DFT results

Si–N bond-breaking step in the wet etching of SiCN (modeled by the Si(CH$_{3}$)(NH$_{2}$)$_{2}$-NHSiH$_{3}$ cluster) by aqueous HO$_{2}$⁻ with retention of the etchant's O–O bond, with 3 extra explicit water molecules and 1 M etchant, via an associative route
functional: ωB97M-V/SMD//B3LYP-D4
remark: this method missed its lab check; ωB97M-V's Si-N barriers are far below those from measured etch rates
ΔE‡_elec(gas) contribution to ΔG‡ (25 °C): -27.7 kJ mol⁻¹
continuum solvation correction ΔΔG_solv to the free-energy barrier at 25 °C: 30.7 kJ mol⁻¹
ZPE correction to the activation free energy at 25 °C: 5.9 kJ mol⁻¹
thermal contribution to the activation enthalpy (excluding zero-point energy) at 25 °C: -4.2 kJ mol⁻¹
activation entropy term −TΔS‡ at 25 °C: 62.0 kJ mol⁻¹

the reaction TaCl5* → TaCl4* + Cl* on Al-terminated Al3Ta(110) precovered with 7.2 Cl per nm², 1.4 nm² cell
functional: rev-vdW-DF2
remark: this method missed its lab check on clean surfaces' barriers; the barrier may be far too high, as the path may not begin at the reactant's lowest pose; the surface itself rearranges; counts from the reactant's rearranged layer; may include a further rebuilding of the surface; DFT didn't follow the whole path
transition-state energy referenced to the vapor-phase reactant: 0.55 eV

a bilayer of BiTeBr (Br-Bi-Te from the bottom) on BiTeBr (Te-Bi-Br from the bottom) sliding from AbC AbC to AbC BcA stacking, sites lettered from the bottom, anions in capitals
functional: LDA
remark: not checked against measurements
a (constrained to the monolayer lattice constant a$_{ML}$): 4.211 Å
interlayer sliding barrier out of the AbC AbC stacking: 20.46 meV per unit cell
E$_{b}$ per area for sliding from AbC AbC stacking order: 1.332 meV/Å²
sliding barrier starting from the AbC BcA stacking configuration: 17.61 meV per unit cell
interlayer shear strength τ$_{s}$ out of AbC AbC stacking: 283 MPa

amorphous GaF3, reaction Ga* + F* + C2H6(g) → Ga(C2H5)* + HF(g) at a top Ga atom (originally bonded to 5 F), 1.39 nm² cell
functional: ωB97M-V//r2SCAN+rVV10
remark: not checked against measurements; one site of one small amorphous model
energy change on ligand uptake: 0.28 eV

ZB AlN containing 25% strontium and 25% tin (cation basis), fully relaxed, single Al$_{24}$Sr$_{12}$Sn$_{12}$N$_{48}$ SQS
functional: r2SCAN+rVV10
remark: not checked against measurements
energy relative to the wurtzite phase: 95.5 meV per formula unit

3C-SiC, cobalt in an interstitial position (Co$_{i}$), most stable configuration on the diffusion path
functional: r2SCAN
remark: not checked against measurements
Ω$_{rel}$ for q = +1 with E$_{F}$ at the valence-band maximum: 9.7 Å3
Ω$_{rel}$ for q = +1 with E$_{F}$ at the conduction-band minimum: 9.3 Å3

bare Ru(0001), band of the twist of CH2 bonded to C and two Ru (one mode per cell) at the reacting site after the step Et* → CH2=CH2* + H* (earlier: Et is adsorbed alone), 1.0 nm² cell
functional: rev-vdW-DF2
remark: not checked against measurements; the product may have lower forms
surface-normal component of the infrared intensity per cell: 1.6 km/mol

interfacial N-vacancy–F complex in the coherently strained Al$_{0.25}$Ga$_{0.75}$N/GaN(0001) heterostructure, 1.6 Å into the Al0.25Ga0.75N from interface 2, the N face, (000-1), of GaN against Al0.25Ga0.75N
functional: r2SCAN
remark: one site in one model; not checked against measurements
fluorine binding energy (positive when bound, relative to the free atom) for a charge-conserving reaction at q = +2: 6.84 eV
fluorine binding energy (positive when bound, relative to the free atom) for a charge-conserving reaction at q = +1: 4.55 eV
fluorine binding energy (positive when bound, relative to the free atom) for a charge-conserving reaction at q = 0: 5.25 eV
binding energy relative to an isolated F atom (positive if bound) with the Fermi level at the valence band maximum of GaN: 6.71 eV
F binding energy relative to the gas-phase atom (positive when bound, E$_{F}$ midway between the VBM and CBM of GaN): 5.53 eV
fluorine binding energy referenced to the isolated atom in the n-type limit (Fermi energy at the CBM of GaN, positive if favorable): 5.15 eV